DFT results

Crystal	Space group	Method	Shear modulus μ [GPa]	Young modulus [GPa]
cubic Laves phase Cr2Ta	-	LDA	80	220
Rb3NiO2(O2)	C2/m	r2SCAN+U	13	35
tetragonal hafnium titanate	I4_1/amd	r2SCAN+U	49	137
orthorhombic V3NbO8	Immm	r2SCAN+U	95	253
La2Pd11Ga3Th4O10	I4/mmm	r²SCAN	46	125
TaCu3	P4/mmm	r²SCAN	48	133
Fe2Sn3Sb	Fmm2	r²SCAN	43	109
CuO	C2/c	r2SCAN+U	49	131
monoclinic V3Na8KO3S9	Cc	GGA-PBEsol	11	30
TcIrSi3	Pbcn	GGA-PBEsol	126	319
CdZnTeSe	R3m	r2SCAN+rVV10	19	51
W3B5	R32	r²SCAN	240	584
monoclinic HgCuO2	P2_1/c	r2SCAN+U	30	80
monoclinic VSnMgO3F3	P2_1	r²SCAN	73	188
Bi2O2(TeO3)	P1	r2SCAN+rVV10	30	75
rhombohedral SnInKP2	R3m	r²SCAN	21	53
TlSe-type GaInTe2	I4/mcm	r2SCAN+rVV10	17	41
Li2LaScHg2Sb4	P-3m1	r²SCAN	27	69
rhombohedral AlGeSe3	R-3	r2SCAN+rVV10	22	56
trigonal Ga4Mn12Ba4K3As16	P-3m1	r²SCAN	28	69
marcasite-type ruthenium diantimonide	-	r2SCAN+rVV10	90	220
YPdGa2	Cmcm	r²SCAN	55	141
Pd8Ge	Cmmm	r²SCAN	52	142
LiMg2RuH7	P63/mmc	r2SCAN+rVV10	42	102
rhombohedral W2HgTe4	R-3m	r2SCAN+rVV10	24	59
Mg4B6O13	I-43m	r²SCAN	93	238
tetragonal Al2AuRbTe4	I4_1/acd	r²SCAN	9	23
monoclinic potassium pentaselenide	C2/m	r2SCAN+rVV10	12	32
Mg8TiSn7N16	Pmc21	r²SCAN	66	172
tetragonal Cd2Mg4YbDy	P-4m2	r²SCAN	29	72
orthorhombic dicalcium cuprate	Immm	r2SCAN+U	71	179
tetragonal NbZnMgLaN4	I-4	r²SCAN	51	134